Simulation summary

## LiLa2TaO6 (lithium lanthanum tantalum oxide) (space group R-3, no. 148), (11-20) face, d_slab = 8.5 Å
HSE results
remark: doubtful: the cells may differ in a second way, such as a distortion that only some of them made, so their differences needn't come from the stated change
calculated E_g^dir: 5.303 eV

## Cu2HgSiS3Se(010) surface (space group Cm, no. 8), d_slab = 11.6 Å
HSE12s+SOC results
calculated E_g^dir: 2.045 eV